First-principles data

compound & symmetry & system & method & remark & Zr-91 spin-dipolar hyperfine constant A_dip (A∥ = A_iso + 2A_dip) [MHz] \\
\hline
m-ZrO2 & - & point defect Li_Zr, charge -2, spin 1/2, about C1 symmetry, nucleus: Zr with 7 O at 2.03 to 2.25 Å, 2.17 Å from the atom with the most spin & r2SCAN on HSE06 geometries & this charge is never the stable one; the isotropic part lacks core polarization; in a test radical the isotropic part was over 25% off the all-electron value & 0.69 \\
HfZrO4 & Pc & nearest-neighbor Si_Hf–Al_Zr pair, polar orthorhombic phase, Hf and Zr in alternate (001) planes, charge 0, spin 1/2, about C1 symmetry, nucleus: Zr with 7 O at 2.03 to 2.33 Å, 3.58 Å from the atom with the most spin & PBEsol on HSE06 geometries & a lower, rearranged state exists; the isotropic part lacks core polarization & -0.28 \\